formula; symmetry; functional; result
Cu5O2(PO4)2; P-1; DFT (r2SCAN); "current spin polarization P (maximized over direction) 0.0 %; maximum altermagnetic splitting ΔE_max 0.00 eV; average altermagnetic spin splitting 0.000 eV"
Fe₂NiLi₃F₁₂; I4₁md, no. 109; r2SCAN+U; "current spin polarization P (maximized over direction) 0.0 %; maximum altermagnetic splitting ΔE_max 0.00 eV; average altermagnetic spin splitting 0.000 eV; energy of the lowest non-altermagnetic order relative to the lowest altermagnetic order -2.8 meV per magnetic atom"
FeMnCsF₆; Imma, no. 74; r2SCAN+U; "current spin polarization P (maximized over direction) 0.0 %; maximum altermagnetic splitting ΔE_max 0.00 eV; average altermagnetic spin splitting 0.000 eV; energy of the lowest non-altermagnetic order relative to the lowest altermagnetic order -9.0 meV per magnetic atom"
Mn2OSe; P4/mmm; r2SCAN+rVV10; "current spin polarization P (maximized over direction) 0.0 %; maximum altermagnetic splitting ΔE_max 0.00 eV; average altermagnetic spin splitting 0.000 eV; energy of the lowest non-altermagnetic order relative to the lowest altermagnetic order -51.2 meV per magnetic atom"
K2CuCoF6; P42/mcm; r2SCAN+U; "current spin polarization P (maximized over direction) 0.0 %; maximum altermagnetic splitting ΔE_max 0.00 eV; average altermagnetic spin splitting 0.000 eV; energy of the lowest non-altermagnetic order relative to the lowest altermagnetic order -2.8 meV per magnetic atom"
RhO₃; R3̄c, no. 167; DFT (r2SCAN); "current spin polarization P (maximized over direction) 0.0 %; maximum altermagnetic splitting ΔE_max 0.00 eV; average altermagnetic spin splitting 0.000 eV"
calcite-type VBO₃; -; r2SCAN+U; "current spin polarization P (maximized over direction) 0.0 %; maximum altermagnetic splitting ΔE_max 0.00 eV; average altermagnetic spin splitting 0.000 eV; energy of the lowest non-altermagnetic order relative to the lowest altermagnetic order -21.8 meV per magnetic atom"
Ag₃F₄; P2₁/c, no. 14; DFT (r2SCAN); "current spin polarization P (maximized over direction) 0.0 %; maximum altermagnetic splitting ΔE_max 0.00 eV; average altermagnetic spin splitting 0.000 eV; energy of the lowest non-altermagnetic order relative to the lowest altermagnetic order -1.5 meV per magnetic atom"
Mo₂KCl₄F₃; C2, no. 5; DFT (r2SCAN); "current spin polarization P (maximized over direction) 0.0 %; maximum altermagnetic splitting ΔE_max 0.00 eV; average altermagnetic spin splitting 0.000 eV; energy of the lowest non-altermagnetic order relative to the lowest altermagnetic order -0.3 meV per magnetic atom"
MnCsI₃; P6₃/mmc, no. 194; r2SCAN+U+rVV10; "current spin polarization P (maximized over direction) 0.0 %; maximum altermagnetic splitting ΔE_max 0.00 eV; average altermagnetic spin splitting 0.000 eV; energy of the lowest non-altermagnetic order relative to the lowest altermagnetic order -0.5 meV per magnetic atom"
CeFeSi; I41md; DFT (r2SCAN); "current spin polarization P (maximized over direction) 0.0 %; maximum altermagnetic splitting ΔE_max 0.00 eV; average altermagnetic spin splitting 0.000 eV; energy of the lowest non-altermagnetic order relative to the lowest altermagnetic order -5.7 meV per magnetic atom"
NiBaO₂; Cmcm, no. 63; r2SCAN+U; "current spin polarization P (maximized over direction) 0.0 %; maximum altermagnetic splitting ΔE_max 0.00 eV; average altermagnetic spin splitting 0.000 eV"
Sr2CrMoO6; C2/m; r2SCAN+U; "current spin polarization P (maximized over direction) 0.0 %; maximum altermagnetic splitting ΔE_max 0.00 eV; average altermagnetic spin splitting 0.000 eV"
VCrS₃; P6₃22, no. 182; DFT (r2SCAN); "current spin polarization P (maximized over direction) 0.0 %; maximum altermagnetic splitting ΔE_max 0.00 eV; average altermagnetic spin splitting 0.000 eV; energy of the lowest non-altermagnetic order relative to the lowest altermagnetic order -51.3 meV per magnetic atom"
Ag3Fe(CN)6; P-31m; DFT (r2SCAN); "current spin polarization P (maximized over direction) 0.0 %; maximum altermagnetic splitting ΔE_max 0.00 eV; average altermagnetic spin splitting 0.000 eV"
WMnMg₂O₆; R3, no. 146; r2SCAN+U; "current spin polarization P (maximized over direction) 0.0 %; maximum altermagnetic splitting ΔE_max 0.00 eV; average altermagnetic spin splitting 0.000 eV"